Simulation summary

Formula & Case & Theory & Remark & Δz(t = 104.8 fs) of the outgoing fragment [Å] & Δz(t = 133.3 fs) of the outgoing fragment [Å] & Δz(t = 167.43 fs) of the outgoing fragment [Å] & Δz(t = 204.72 fs) of the outgoing fragment [Å] & Δz(t = 255.43 fs) of the outgoing fragment [Å] & Δz(t = 309.36 fs) of the outgoing fragment [Å] \\
\hline
aminated monoclinic HfO2(001), with 3.8 bridging NH2 and 3.8 bridging OH per nm², then modified (added HCl: 1.9 per nm²) & recoil ejection of HfCl from the surface, kick along the outward normal to the group HfCl as a whole with ligands that it shared with its neighbours, which has 6 Hf-O and 1 Cl-Hf bonds to the surface and whose Hf lies 3.18 Å below the highest atom, 1.06 nm² cell at 0 K, one trajectory after a recoil of 25.11 eV, the departing fragment being the kicked atoms with any ligands that hung on them, less any that have broken away & r2SCAN molecular dynamics & may be off, as the trajectory didn't conserve energy well & 3.51 & 4.00 & 4.50 & 5.00 & 5.50 & 6.00 \\